We ran a mean-field microkinetic model on r²SCAN+rVV10//rev-vdW-DF2 (worse than guessing on published processes) on the thermal ALD cycle MoO$_{2}$Cl$_{2}$ / purge / SiH$_{4}$ / purge for Mo on Mo(321) (doses: 10 Pa for 2 s then 100 Pa for 10 s, with 5 s purges) (remark: this model missed its lab check; every site acts as a step edge in the model; some by-products' volatility is assumed; saturation is unsure, as dense layers rebuild the surface; no growth of Mo, with solid SiO2 favoured; that may be false, as this functional puts deposition too far uphill; not yet steady) and found that its net areal density of Mo atoms added per cycle at 100 °C is 0.00 atoms/nm² and its net areal density of Mo atoms added per cycle at 200 °C is 0.00 atoms/nm².